Computed values

1×10¹³ cm⁻³ Ge-doped GaAs with +0.6% lattice strain was studied in VASP (r2SCAN) (remark: the next with an even envelope), where its energy separation to the next level equals 19.1 meV.